Computed values

When a neutral Si vacancy in Ti2SiGe in Pmmm (32-atom cell) is calculated with DFT (PBE), the average DOS within approximately ±0.4 eV of the Fermi level is 0.693 states/eV per atom.
When the point defect Va_Ag^× (next to 8 Ag, 2 In and 2 Sn) in Ag6InSn in P4/mmm (32-atom host supercell) is calculated with DFT (r2SCAN) (remark: doubtful), the average DOS within approximately ±0.4 eV of the Fermi level is 0.278 states/eV per atom.
When C2GeSi2Sn in P3m1 is calculated with DFT (r2SCAN), the average DOS within approximately ±0.4 eV of the Fermi level is 0.117 states/eV per atom.
We ran AM05 on the point defect Ta_Hf in Al4BaHf in F-43m (1/4 substitution) and found that its average DOS within approximately ±0.4 eV of the Fermi level is 0.594 states/eV per atom.
When a neutral Zr vacancy (next to 8 As and 1 Se) in Zr2As3Se in P4mm (24-atom cell) is calculated with SCAN, the average DOS within approximately ±0.4 eV of the Fermi level is 0.312 states/eV per atom.
We ran vdW-DF on the point defect W_i^× in S4WZr in P-6m2 (24-atom host supercell) and found that its average DOS within approximately ±0.4 eV of the Fermi level is 0.294 states/eV per atom.
We ran DFT (PBE) on L12 AuPd3 in Pm-3m (remark: doubtful) and found that its average DOS within approximately ±0.4 eV of the Fermi level is 1.178 states/eV per atom.
We ran DFT (PBEsol) on CrMn2Te3 in P-1 and found that its average DOS within approximately ±0.4 eV of the Fermi level is 0.598 states/eV per atom, its electron spin polarization in an energy window around E_F is -39.09 % and its maximum local spin moment is 3.691 Bohr magnetons.
We ran DFT (r2SCAN) on the point defect Va_S^× (next to 1 Cu and 3 Ga) in CuGaS2 (copper gallium disulfide) in Pmn21 (32-atom host supercell) and found that its average DOS within approximately ±0.4 eV of the Fermi level is 0.216 states/eV per atom.
We ran PBE+D3(BJ) on SSeSn2Te2 in Cm and found that its average DOS within approximately ±0.4 eV of the Fermi level is 0.382 states/eV per atom and its ΔH_mix relative to Sn2S3Se (Cm) and Sn2Te3Se (Cm) is 40.95 meV per atom.
We ran PBE+D3(BJ) on NbWS3Se in C2/m (remark: doubtful) and found that its average DOS within approximately ±0.4 eV of the Fermi level is 0.463 states/eV per atom.
We ran SCAN on the point defect In_Al in AlSi2Y2 in Immm (25% In-doped) and found that its average DOS within approximately ±0.4 eV of the Fermi level is 0.387 states/eV per atom.
We ran DFT (PBE) on the point defect S_C (site 1 of 2) in ε-Fe2N-type tungsten semicarbide (1/9 substitution) and found that its average DOS within approximately ±0.4 eV of the Fermi level is 0.528 states/eV per atom.
We ran r2SCAN+rVV10 on Cr substituting for Mo in NbMoS2Se2 in P-6m2 (1 in 4) (remark: doubtful: the cells may differ in a second way, such as a distortion that only some of them made, so their differences needn't come from the stated change) and found that its average DOS within approximately ±0.4 eV of the Fermi level is 0.456 states/eV per atom.
When CuPd in R-3m is calculated with DFT (PBE) (remark: doubtful), the average DOS within approximately ±0.4 eV of the Fermi level is 0.627 states/eV per atom.
We ran DFT (r2SCAN) on GeSi3TiV in C222 and found that its average DOS within approximately ±0.4 eV of the Fermi level is 0.346 states/eV per atom.
We ran DFT (PBEsol) on Ga4Ti5 in P63/mcm and found that its average DOS within approximately ±0.4 eV of the Fermi level is 1.055 states/eV per atom.
We ran DFT (r2SCAN) on the point defect Va_Sn^× in NiAs-type PtSn in P63/mmc (32-atom host supercell) and found that its average DOS within approximately ±0.4 eV of the Fermi level is 0.368 states/eV per atom.
When R8 germanium is calculated with SCAN, the average DOS within approximately ±0.4 eV of the Fermi level is 0.138 states/eV per atom.
When MnNiP in Pnma is calculated with DFT-LDA, the average DOS within approximately ±0.4 eV of the Fermi level is 0.604 states/eV per atom, the electron spin polarization in an energy window around E_F is -37.04 % and the maximum local spin moment is 2.556 Bohr magnetons.
When Co3NV in Pm-3m is calculated with WC, the average DOS within approximately ±0.4 eV of the Fermi level is 1.133 states/eV per atom, the electron spin polarization in an energy window around E_F is 30.31 % and the maximum local spin moment is 1.225 Bohr magnetons.
When HfZrTi2N4 in I-4m2 is calculated with DFT (r2SCAN), the average DOS within approximately ±0.4 eV of the Fermi level is 0.398 states/eV per atom.
We ran DFT (PBEsol) on the point defect Co_Cu in Cu3Ni3Sn2 in P-6m2 (11.1% Co-doped) and found that its average DOS within approximately ±0.4 eV of the Fermi level is 0.584 states/eV per atom and its electron spin polarization in an energy window around E_F is -1.15 %.
We ran DFT (PBEsol) on Co substituting for Cu in ThCu2 in P6/mmm (16.7% Co) and found that its average DOS within approximately ±0.4 eV of the Fermi level is 0.764 states/eV per atom.
When C14 Fe2Ti is calculated with DFT (PBE) (remark: doubtful: the average over energy may be far from the value at the Fermi level itself, and can even change the other way), the average DOS within approximately ±0.4 eV of the Fermi level is 1.138 states/eV per atom.
We ran DFT (PBE) on Au5CuSn6 in R-3 and found that its average DOS within approximately ±0.4 eV of the Fermi level is 0.351 states/eV per atom.
We ran DFT-LDA on MoN in P63/mmc and found that its average DOS within approximately ±0.4 eV of the Fermi level is 0.396 states/eV per atom.
When CNb2Si4Ta3 in Imm2 is calculated with DFT (PBEsol), the average DOS within approximately ±0.4 eV of the Fermi level is 0.623 states/eV per atom.
We ran DFT (PBEsol) on Ge3V in Pm-3n and found that its average DOS within approximately ±0.4 eV of the Fermi level is 0.644 states/eV per atom, its electron spin polarization in an energy window around E_F is -19.43 % and its maximum local spin moment is 1.387 Bohr magnetons.
When the point defect Se_C in CN2NbTi2 in P3m1 (1/4 substitution) is calculated with DFT (PBE), the average DOS within approximately ±0.4 eV of the Fermi level is 0.436 states/eV per atom.
When Al7Co in P-6m2 is calculated with DFT (r2SCAN), the average DOS within approximately ±0.4 eV of the Fermi level is 0.415 states/eV per atom, the electron spin polarization in an energy window around E_F is -12.28 % and the maximum local spin moment is 0.951 Bohr magnetons.
We ran DFT (PBEsol) on Co7Si6Zr4 in Im-3m and found that its average DOS within approximately ±0.4 eV of the Fermi level is 0.533 states/eV per atom.